Simulation summary

[r2SCAN-L] Ta₂MoSi₂C₅ (P3m1), substitutional gallium impurity at the silicon site (site 1 of 2), 1/8 substitution: average DOS within approximately ±0.4 eV of the Fermi level = 0.410 states/eV per atom
[optB86b-vdW] Ni₂SeS₃, isolated sheet: E_vac − E_CBM = 5.3 eV
[MS1] Li₂NiO₃ (C2/m), substitutional cobalt impurity at the nickel site, 1/12 substitution: total magnetic moment per cell = 1 μ_B, maximum local spin moment = 0.847 μ_B
[HISS] CdZn₂S₃ (Imm2), (100) slab, film 5.8 angstroms in thickness: calculated minimum direct energy gap = 3.687 eV
[SOGGA] AcFBrI, S substituting for F in a sheet, 1 in 9 (remark: doubtful: it includes the strain energy of another functional's geometry): substitution energy = 5.6 eV
[r2SCAN+rVV10] Sc₃Si₂ (P4/mbm), substitutional aluminum impurity at the silicon site, 1/12 substitution: substitution energy = 1.2 eV
[r²SCAN] TaMnCo₂ (Fm3̄m), (110) slab, film 8.3 angstroms in thickness: nearest-neighbor distance averaged over all atoms = 2.507 angstrom, separation of the film's two opposite outermost atomic planes = 6.393 angstrom, shortest interatomic distance = 2.488 angstrom
[GGA-PBEsol] LiErS₂ (R3̄m) (remark: doubtful: the run may have ended in a false, metastable or unconverged electronic or spin state): net magnetization = 0.7 μ_B/atom
[GGA-PBEsol] VTaO₄ (P2/c), neutral vanadium antisite on the tantalum site, pure-element reservoirs, 24-atom supercell: defect formation energy = 1.3 eV
[HSE] Ba2HgSb2 (Cmc21), (100) surface, 7.3 Å film: E_surf = 0.5 J/m^2
[HSE] Pd₃Se₄ (P1̄), substitutional sulfur impurity at the selenium site (5-fold site), 1/20 substitution (remark: doubtful: it includes the strain energy of another functional's geometry): substitution energy = 0.3 eV
[HSEsol] Fe₂PtNiN (P4/mmm): maximum local spin moment = 3.231 μ_B
[r2SCAN+D3(BJ)] Zr₄I₈BrCl₃ (Cm): excess enthalpy over a mechanical mixture of Amm2 ZrI₂Cl and Amm2 ZrI₂Br = 0.103 meV atom⁻¹
[SevenNet-0 (machine-learned potential)] Ba₃AuAg₃ (C2/m), (001) slab, film 15.9 angstroms in thickness: E_surf = 0.3 J/m^2
[GGA-PBEsol] Au₃Ag₅In₄ (P3m1), neutral silver vacancy (next to 12 Ag), pure-element reservoirs, 48-atom supercell: defect formation energy = 1.1 eV
[GGA-PBEsol] FrGaP (Immm), (100) slab, film 3.9 angstroms in thickness: IP = 3.5 eV
[HSE] AuNiSb (F4̄3m), substitutional silver impurity at the gold site, 1/8 substitution: average DOS within approximately ±0.4 eV of the Fermi level = 0.413 states/eV per atom
[r²SCAN] La2Pd3AuAs4 (P-4m2): unit-cell edge length a = 4.512 angstrom, c-axis length = 9.907 angstrom
[r²SCAN] RbCuO2 (Cmcm), (100) surface, 9.7 Å film: calculated E_g = 0.8 eV
[vdW-DF-C09] Ir₅Co (P2/m): calculated E_g = 0.0 eV
[GGA-PBEsol] VCr₂Co₃Rh₂ (C2/m): calculated E_g = 0.0 eV
[HSEsol] CoPt₇ (Fm3̄m), substitutional iridium impurity at the cobalt site, 1/4 substitution (remark: doubtful): total magnetic moment per cell = 21.63 μ_B
[GGA-PBEsol] In₃Au₆Bi₂Sb (Cm): average volume per atom = 23 Å3/atom
[MACE-MPA-0 (machine-learned potential)] SrNi2Ge (P63/mmc), neutral Ni-on-Ge antisite, 32-atom cell, from the pure elements: defect formation energy = 1.5 eV